Formula; Space group; System; Functional; Remark; Result
GaP; F-43m; coherent twin boundary on (111), a rotation twin, with 10×10²⁰ free holes per cm³; LDA on r2SCAN geometries; not checked against measurements; planar fault energy 16.7 mJ/m²
GaAs; F-43m; extrinsic stacking fault on (111); r²SCAN; not checked against measurements; "planar fault energy 50.9 mJ/m²; unrelaxed fault energy 52.8 mJ/m²"
cubic elemental rhodium; Fm-3m; intrinsic SF on (111), ε∥ = −2% (biaxial, in-plane, tension positive); r²SCAN; not checked against measurements; planar fault energy 263 mJ/m²
cubic indium monoantimonide; F-43m; (111) CTB, twinned by rotation, polarity preserved; LDA on r2SCAN geometries; not checked against measurements; planar fault energy 18.2 mJ/m²